Simulation summary

When the point defect Sb(Mn) in ScMnF5 (#15) (sublattice concentration 1/4) is calculated with TASK, the total magnetic moment per cell is 16 μ_B and the largest local magnetic moment (spin contribution) is 4.708 μ_B.
When the point defect In(Fe) in rhombohedral BiFeO3 (#161) (sublattice concentration 1/8) is calculated with PBEsol+DMFT, the maximum long-time d-shell magnetic moment in the paramagnetic phase is 4.698 μ_B and the maximum instantaneous local moment of a d shell is 4.725 μ_B.
We ran rVV10 on a rhenium dopant on a selenium site (site 2 of 2) in gamma-gallium selenide (R3m) (1 out of 14) and found that its total magnetic moment per cell is 3 μ_B.
When the point defect Mo(Ta) (site 2 of 3) in Ti3Ta3V2C4 (#156) (sublattice concentration 1/12) is calculated with r2SCAN, the density of states within about 0.4 eV of the Fermi energy is 0.555 states/eV per atom, the spin polarization near the Fermi level is 23.52 %, the total magnetic moment per cell is 15.21 μ_B and the largest local magnetic moment (spin contribution) is 1.980 μ_B.
When ordered SnSe0.25S0.75 (#1) is calculated with r²SCAN+rVV10, the V/N is 25.4 A^3/atom.
When the point defect V(S)⁰ (next to 4 Cd) in Cd3ZnS2Te2 (#25) (relative to the pure elements, supercell of 32 atoms) is calculated with PET-OMat-S (machine-learned potential), the formation enthalpy is 2.49 eV.
When the (110) surface of RuNi4Al5 (P4/mmm) (8.2 Å film) is calculated with r2SCAN, the density of states within about 0.2 eV of the Fermi energy is 0.544 states/eV per atom.
When Ga5Al3N6P2 (Cm) is calculated with r²SCAN+D3(BJ)-ATM, the density of states within about 0.4 eV of the Fermi energy is 0.026 states/eV per atom.